[DFT-PBEsol] SnGeS4 (Pc): v_L (polycrystal) = 3.028 km/s, transverse elastic wave velocity in the polycrystal = 1.813 km/s, Debye characteristic temperature from elastic data = 203.8 K
[AM05] W2V3 (Fmmm): DOS within ~0.2 eV of E_F = 1.031 states/eV per atom
[DFT-r2SCAN] Ga3AlP4 (P-43m): unit-cell edge length a = 5.456 Å, density = 3.680 g cm⁻³, mean nearest-neighbor separation = 2.362 Å
[optB88-vdW] Fe2In3 (P-3m1): calculated energy gap = 0.00 eV
[optB88-vdW] Ga3AlNSb2As (Pm): DOS within ~0.4 eV of E_F = 0.124 states/eV per atom
[B1WC] Na2PdO3 (C2/m): calculated direct band gap = 2.807 eV
[DFT-r2SCAN] YPdAg4 (R3m): volume per atom = 18.9 Å3/atom
[PET-OMat-S (machine-learned potential)] SrCaPd2Zn (Imm2): Hill-averaged shear modulus G_H = 21.75 GPa, VRH-averaged elastic modulus E = 57.08 GPa, Hill-averaged Poisson ratio = 0.312, v_L (polycrystal) = 3.715 km/s, transverse elastic wave velocity in the polycrystal = 1.940 km/s, Debye characteristic temperature from elastic data = 226.1 K